DFT results

According to PBEsol, Sb substituting for Mo in TiMoN2 (space group P-6m2) (25% Sb) has a unit cell dimension a of 2.892 Å, a lattice constant c of 5.545 Å, an average bond length at the dopant site (6 nearest neighbors) of 2.287 Å and a ΔV/V (per-atom volumes) of 4.231 %.
According to PBEsol, Hf-site Nb (Nb_Hf) in tetragonal ordered SrHf0.5Ti0.5O3 (space group I4/m, tetragonal) (sublattice concentration 1/4) has a unit cell dimension a of 5.591 Å, a lattice constant c of 8.031 Å, an average bond length at the dopant site (6 nearest neighbors) of 1.998 Å and a ΔV/V (per-atom volumes) of -0.521 %.
According to r²SCAN+D3(BJ), bulk Janus 2H-MoSSe has a unit cell dimension a of 3.234 Å and a lattice constant c of 12.64 Å.
At the PBEsol level, rock-salt HfC (space group Fm-3m) shows a unit cell dimension a of 4.605 Å, a D_calc of 12.96 g cm⁻³, a ⟨d_NN⟩ of 2.302 Å and a mean nearest-neighbour (NN) distance of carbon for a coordination number of 6 of 2.302 Å. When it is measured, a = 4.638 Å (fcc) and the density is 12.67 g/cm³ (NaCl type, X-ray density).